ωB97M-V//ωB97X-D3(BJ) predicts that the gas-phase dissociative electron attachment e⁻ + SnMe3(NH2) → SnMe2(NH2)⁻ + CH3 (remark: not checked against measurements) has a 0 K thermochemical threshold energy of 1.24 eV.

r2SCAN-D4//ωB97X-D3(BJ) predicts that the gas-phase dissociative ionization e⁻ + Cu(acac)(PH3) → Cu(acac) + PH3⁺ + 2 e⁻ (acac: acetylacetonato) (remark: not checked against measurements) has a 0 K thermochemical threshold energy of 11.35 eV.